Simulation summary

HSE predicts that near-interface W_Ga with added H in a-SiO2/a-InGaZnO4 (model 2) (4.0 Å into the amorphous InGaZnO4 from interface 1) (remark: one site in one model; includes a wider rearrangement of the stack; an unsure charge correction; not checked against measurements) has a binding energy (positive if bound) relative to a free H atom (Fermi level at the VBM of amorphous InGaZnO4) of 4.71 eV, a binding energy (positive if bound) relative to a free H atom (Fermi level at mid-gap of amorphous InGaZnO4) of 3.40 eV and a binding energy (positive if bound) relative to a free H atom (Fermi level at the CBM of amorphous InGaZnO4) of 2.09 eV.